Crystal  Space group  Case  Functional  Energy of formation [eV]
TaMo3N4  P-6m2  neutral Mo vacancy (site 1 of 2), 32-atom cell, from the pure elements  SevenNet-l3i5 (machine-learned potential)  1.02
orthorhombic Ti<sub>3</sub>WC<sub>2</sub>  Ima2, #46  neutral titanium vacancy (V<sub>Ti</sub>) (site 2 of 2), 24-atom cell, from the pure elements  GGA-PBE  3.92